With DFT (PBEsol), we obtain for substitutional aluminum on the magnesium site in Rh₂Mg₂Sr (space group I4/mmm) (site fraction 1/10) an average DOS within approximately ±0.4 eV of the Fermi level of 0.431 states/eV per atom.
Calculations on substitutional antimony on the titanium site in cubic Laves phase Cr₂Ti (12.5% Sb substitution) with DFT-LDA yield an average DOS within approximately ±0.4 eV of the Fermi level of 0.683 states/eV per atom.